Simulation summary

When the Te_{As}-C_{As} associate in CuAu-I ordered InGaAs2 (layer-by-layer In/Ga ordering on (001) in place of the nearly random real alloy, charge q = 0, Cs-symmetric) is calculated with PBEsol at r2SCAN's lattice, the mean C–Ga distance over 2 neighbors of the defect C atom in a 64-site cell with one k-point is 2.021 Å.